DFT results

sX-LDA predicts that stannite Cu2CdSiTe4 (uniaxial [100] strain of -2%) has a computed VBM–CBM gap of 1.27 eV.
TM gives TiHf2CN2 in I4mm (on the lattice of TiNb2CN2) a computed VBM–CBM gap of 0.00 eV.
optB88-vdW predicts that LaSnSbO6 in No. 149 has a computed VBM–CBM gap of 3.34 eV.
r2SCAN predicts that InGaAl2N4 in R-3m (-1% biaxial strain in the (0001) plane) has a computed VBM–CBM gap of 2.83 eV.
HSE06 predicts that ordered Sr0.5Ca0.5SnTe2 in No. 10 has a computed VBM–CBM gap of 1.58 eV.
PBEsol predicts that Ba2MnZn2As2O2 in No. 139 has a computed VBM–CBM gap of 0.00 eV.
GW (G₀W₀@HSE06) predicts that B2AsSb in No. 160 (uniaxial [1-100] strain of +3%) has a computed VBM–CBM gap of 1.16 eV.
PBEsol gives La4Sn3PbO4 in I4mm a computed VBM–CBM gap of 0.00 eV.